Calculated properties

According to AM05, carbon incorporated on the nitrogen sublattice in GaAlNAs [Pmm2, No. 25] (25% C) has a density of states within about 0.4 eV of the Fermi level of 0.183 states/eV per atom.
According to PBEsol, Cl substituting for O (next to 2 W) in WReO6 [P4/mmm] (8.33% Cl) has a density of states within about 0.4 eV of the Fermi level of 0.237 states/eV per atom.
According to SCAN, Nb substituting for W (next to 8 Al and 4 Cu) in W2NiCuAl4 [P4/mmm] (25% Nb) has a density of states within about 0.4 eV of the Fermi level of 0.674 states/eV per atom.
According to LDA, phosphorus incorporated on the germanium sublattice (next to 1 Ge and 3 Sn) in ordered Sn₀.₅Ge₀.₅ [P3̄m1, No. 164] (25% P) has a density of states within about 0.4 eV of the Fermi level of 0.220 states/eV per atom.
At the r²SCAN level, a neutral barium interstitial in Ba₂IrO₄ [I4/mmm, No. 139] (35-atom cell) (remark: doubtful) shows a density of states within about 0.4 eV of the Fermi level of 0.313 states/eV per atom.
According to PBEsol+D3(BJ), indium incorporated on the silicon sublattice in SrAl₂Si₂ [P3̄m1, No. 164] (1 in 12) has a density of states within about 0.4 eV of the Fermi level of 0.218 states/eV per atom.
According to PBE, a neutral Li-on-Al antisite in LiAl [R-3m] (under +2% of biaxial strain in the (111) plane, 32-atom cell) has a density of states within about 0.4 eV of the Fermi level of 0.174 states/eV per atom.
According to SCAN, neutral hydrogen in an interstitial position in ordered W₀.₅Mo₀.₅N [P6₃/mmc, No. 194] (32-atom cell) has a density of states within about 0.4 eV of the Fermi level of 0.364 states/eV per atom.